Calculated properties

At the GGA-PBEsol level, the band of the symmetric Al-C stretch of CH3 bonded to Al (one mode per cell) at the reacting site after the step Hf-O-H* + AlMe3 → Hf-O-AlMe2* + CH4 (earlier: HfCl4 binds at O-H and loses Cl as HCl, then H2O replaces the grafted group's Cl with OH, releasing HCl (three times)) on α-cristobalite SiO2(101) surface with 4.9 single silanol groups per nm² (1.6 nm² supercell) (remark: not checked against measurements; the product may have lower forms; rough, from few k-points) shows an IR intensity per cell summed over both in-plane directions of 27 km/mol.